Within HSE06, Y2ScAlN4 (I4/mmm) (remark: doubtful: it includes the strain energy of another functional's geometry) is found to have an energy of mixing from YScN2 and YAlN2 in the P4/mmm structure of 4.466 meV/atom.